Simulation summary

DD-r2SCAN gives Si-site Mg ($\mathrm{Mg_{Si}}$) in low quartz (SiO$_2$) (total spin moment of 1 μB in the +1 charge state and 0 μB in the 0 charge state) (remark: it has rearranged away from the named sites; the same atoms are lower as another defect; such values missed their lab check) a vertical PL energy, conduction band electron captured by the defect at q = +1 of 5.79 eV, an E$_{opt}$ (vertical), electron photoionization to the conduction band from charge 0 of 9.24 eV, a classical (Franck-Condon) emission energy for radiative hole capture at charge 0 of 1.34 eV and an E$_{opt}$ (vertical), hole photoionization to the valence band from charge +1 of 4.79 eV.